Simulation summary

According to mBJ, ordered AlP0.5As0.5 (Pmn21, no. 31) (+2.4% uniaxial strain along [010]) has an electron effective mass of 0.35 m₀.